Computed values

According to HISS, the (Cᵢ–Nᵢ) defect complex in diamond cubic silicon [#227] (net spin 1 μB at charge 0 and 0 μB at charge -1) (remark: such barriers missed their lab check, and real ones can be far lower) has a classical barrier for electron capture at charge state 0 (configuration-coordinate diagram) of 0.07 eV, a ΔEb for e⁻ capture (Marcus), initial charge state 0 of 0.07 eV and a hole capture barrier from Marcus theory (initial charge state -1) of 1.97 eV.
At the r2SCAN level, the point defect Mn_In in bixbyite indium oxide (on the In site with 6 O neighbours at a mean 2.18 Å, net spin 3 μB at charge +1 and 4 μB at charge 0, in a metastable form at charge 0) (remark: one charge would lose its carrier to a band; the host also self-traps holes; such barriers missed their lab check, and real ones can be far lower) shows a hole capture barrier Eb (classical, CCD, initial charge state q = 0) of 0.13 eV.
According to DD-r2SCAN, Ti on Ga's site next to a vacancy of O in beta-Ga2O3 [C2/m] (on the Ga site with 6 O neighbours at a mean 2.00 Å and the O site with 3 Ga neighbours at a mean 1.87 Å, net spin 0 μB at charge +1 and 1 μB at charge 0) (remark: the pair isn't bound at some charges; from an extrapolated curve; such barriers missed their lab check, and real ones can be far lower) has a classical barrier for electron capture at charge state +1 (configuration-coordinate diagram) of 0.05 eV.
At the HSE06 level, the (Ga_Al–V_Al) defect complex in 2H-aluminum nitride (net spin 3 μB at charge 0 and 2 μB at charge -1) (remark: the carrier changes its orbital on the way; such barriers missed their lab check, and real ones can be far lower) shows a hole capture barrier Eb (classical, CCD, initial charge state q = -1) of 0.93 eV and a hole capture barrier from Marcus theory (initial charge state -1) of 0.71 eV.
According to HISS, Cl on C's site in 3C-SiC [F-43m] (net spin 0 μB at charge +3 and 1 μB at charge +2) (remark: such barriers missed their lab check, and real ones can be far lower) has a classical barrier for electron capture at charge state +3 (configuration-coordinate diagram) of 1.01 eV and a ΔEb for e⁻ capture (Marcus), initial charge state +3 of 0.91 eV.
According to HISS, N on O's site in HfZrO4 [Pc] (on the O site with 2 Hf + 1 Zr neighbours at a mean 2.11 Å, net spin 1 μB at charge +2 and 0 μB at charge +1, in a metastable form at charge +2) (remark: the host also self-traps holes; such barriers missed their lab check, and real ones can be far lower) has a hole capture barrier Eb (classical, CCD, initial charge state q = +1) of 0.11 eV and a hole capture barrier from Marcus theory (initial charge state +1) of 0.08 eV.
According to DD-r2SCAN, the point defect Nᵢ in α-alumina [#167] (net spin 0 μB at charge +3 and 1 μB at charge +2) (remark: the same atoms are lower as another defect; the carrier changes its orbital on the way; such barriers missed their lab check, and real ones can be far lower) has a hole capture barrier Eb (classical, CCD, initial charge state q = +2) of 0.05 eV.
At the HSE06 level, Li on Ga's site next to interstitial Be in wurtzite GaN [P63mc] (net spin 1 μB at charge +1 and 0 μB at charge 0) (remark: it has rearranged away from the named sites; the same atoms are lower as another defect; such barriers missed their lab check, and real ones can be far lower) shows a classical barrier for electron capture at charge state +1 (configuration-coordinate diagram) of 1.90 eV and a hole capture barrier Eb (classical, CCD, initial charge state q = 0) of 0.05 eV.